When the band of the rock of NH2 bonded to Hf and Si (one mode per cell) at the reacting site after the step N-H* + HfCl4 → N-HfCl3* + HCl on (NH2 + H)/Si(100)-(2×1) with one pair on every dimer and all pairs oriented alike along the row (1.2 nm² per periodic cell) is calculated with DFT (PBEsol) (remark: not checked against measurements; the product may have lower forms; rough, from few k-points), the infrared band strength per cell, summed over the two in-plane axes is 130 km/mol.

When the band of the skeletal bend at Mo bonded to five C and O (mixed with the skeletal bend at C bonded to Mo and O; one mode per cell) at the reacting site after the step Mo(CO)6 → Mo(CO)5* + CO on OH-terminated α-cristobalite SiO2(101) with 4.9 single Si-OH groups per nm² (1.6 nm² per periodic cell) is calculated with DFT (PBEsol) (remark: not checked against measurements; the product may have lower forms), the infrared intensity I_⊥ (per cell, field perpendicular to the surface plane) is 24 km/mol.